Computed values

| crystal | system | theory | remark | infrared intensity I_⊥ (per cell, field perpendicular to the surface plane) [km/mol] |
|---|---|---|---|---|
| uncovered (111) face of aluminum | band of the antisymmetric N-C stretch of CH3 bonded to N (mixed with the rock of CH3 bonded to N; the lower in wavenumber of 2 such; one mode per cell) at the reacting site after the step SiMe3* → SiMe2* + Me* (earlier: SiMe3(NMe2) dissociates at its bond to NMe2), 1.1 nm² cell | r2SCAN+rVV10 | not checked against measurements; the product may have lower forms | 0.0 |